DFT results

| Compound | Symmetry | System | measured | Theory | Remark | Result |
|---|---|---|---|---|---|---|
| wurtzite gallium(III) phosphide | - | - | GaP (F-43m): hole mass 0.6 m_e (weighted average) | AM05 | - | hole mass (harmonic mean over directions) 0.249 m_e |
| trigonal AlGa₂YN₄ | P3m1, #156 | - | - | DFT (PBE) | - | hole mass (harmonic mean over directions) 0.860 m_e |
| MgZn2S2Se | P3m1 | - | - | revTPSS | - | hole mass (harmonic mean over directions) 0.366 m_e |
| rhombohedral BTO | R3m, #160 | (0001) plane strained biaxially by +2.4% | - | DFT (PBE) | - | hole mass (harmonic mean over directions) 1.488 m_e; energy relative to the unstrained cell 11.76 meV/atom; mean in-plane stress, positive in tension 5.847 GPa |
| rhombohedral GaSc₂Y₂N₅ | R3m, #160 | - | - | DFT (r2SCAN) | - | hole mass (harmonic mean over directions) 0.642 m_e |
| Cs2PbSnCl6 | P4/m | - | - | DFT (PBE) | - | hole mass (harmonic mean over directions) 0.218 m_e |
| tetragonal CdMgGe₂O₄ | P4mm, #99 | - | - | DFT-LDA | - | hole mass (harmonic mean over directions) 1.305 m_e |
| NiO | R-3m | +3% biaxial strain in the (11-20) plane | unstrained NiO (rocksalt, Fm-3m): hole mass 6 m_e | DFT (PBEsol) | doubtful | hole mass (harmonic mean over directions) 3.987 m_e |
| Li2PTaO6 | R3 | - | - | DFT (PBE) | doubtful | hole mass (harmonic mean over directions) 3.193 m_e |
| tetragonal TiHfPbCaO₆ | P4̄2₁m, #113 | - | - | DFT (PBE) | - | hole mass (harmonic mean over directions) 1.474 m_e; energy relative to the I-4 order 0.954 meV/atom |
| tetragonal germania | - | -1% [001] uniaxial strain | - | DFT (PBE) | - | hole mass (harmonic mean over directions) 1.429 m_e; energy relative to the unstrained cell 1.172 meV/atom; uniaxial stress, positive in tension -3.845 GPa |
| cubic PbZrSr₂O₆ | Fm3̄m, #225 | - | - | DFT (PBEsol) | doubtful | hole mass (harmonic mean over directions) 1.253 m_e |
| rhombohedral AuNaC₂N₂ | R3̄, #148 | (0001) plane strained biaxially by -1% | - | DFT (PBEsol) | doubtful | hole mass (harmonic mean over directions) 0.290 m_e |
| GeSi2O6 | C2 | - | - | RPBE | - | hole mass (harmonic mean over directions) 3.229 m_e |
| monoclinic AlInS₃ | Cm, #8 | - | - | TASK | - | hole mass (harmonic mean over directions) 0.828 m_e |
| monoclinic GeSi₃ | Cm, #8 | - | - | DFT (PBE) | - | hole mass (harmonic mean over directions) 0.261 m_e |
| Ti2SiGeN4O2 | P1 | +1% biaxial strain in the (001) plane, other dimensions held | - | DFT (PBEsol) | doubtful | hole mass (harmonic mean over directions) 1.718 m_e |
| orthorhombic Zn₃MgO₄ | Amm2, #38 | - | - | DFT (PBE) | - | hole mass (harmonic mean over directions) 0.616 m_e |
| orthorhombic Zr₃HfO₈ | Pmm2, #25 | - | - | DFT (PBE) | doubtful | hole mass (harmonic mean over directions) 1.549 m_e |
| W3MoSe5Te3 | Pm | - | - | PBE+D3(BJ) | doubtful | hole mass (harmonic mean over directions) 1.228 m_e |
| lead(II) sulfide | - | isolated sheet | - | revPBE | - | hole mass (harmonic mean over directions) 0.164 m_e |
| monoclinic GaSc₂YN₄ | Cm, #8 | - | - | GLLB-SC | - | hole mass (harmonic mean over directions) 0.625 m_e |
| rhombohedral Fe₃RuC₄ | R3, #146 | - | - | AM05 | doubtful: the gap is so narrow that the bands may be inverted | hole mass (harmonic mean over directions) 1.529 m_e |
| trigonal GaIn₂ScN₄ | P3m1, #156 | (0001) plane strained biaxially by +2.4% | - | GLLB-SC | - | hole mass (harmonic mean over directions) 0.443 m_e |
| tetragonal lead(II) fluoride | P4₁2₁2, #92 | - | - | DFT (r2SCAN) | - | hole mass (harmonic mean over directions) 2.757 m_e |
| trigonal BAl₇N₈ | P3m1, #156 | - | - | DFT (PBE) | - | hole mass (harmonic mean over directions) 0.936 m_e |
| orthorhombic HfSn₂SiO₈ | Cmm2, #35 | - | - | DFT (PBEsol) | - | hole mass (harmonic mean over directions) 1.647 m_e |
| monoclinic AlGa₅N₆ | Cm, #8 | (010) plane strained biaxially by +0.8% | - | DFT (PBEsol) | - | hole mass (harmonic mean over directions) 0.400 m_e; energy relative to the unstrained cell 1.775 meV/atom; mean in-plane stress, positive in tension 3.261 GPa |
| orthorhombic TiSi₃O₈ | Cmmm, #65 | - | - | DFT (PBEsol) | - | hole mass (harmonic mean over directions) 1.505 m_e |
| tetragonal ZnSrNF | P4/nmm, #129 | - | - | DFT (PBE) | doubtful | hole mass (harmonic mean over directions) 0.764 m_e |
| SnSiO4 | Pmmm | - | - | DFT (PBE) | - | hole mass (harmonic mean over directions) 1.724 m_e |
| HfSiC2 | P3m1 | - | - | DFT (PBE) | - | hole mass (harmonic mean over directions) 1.091 m_e |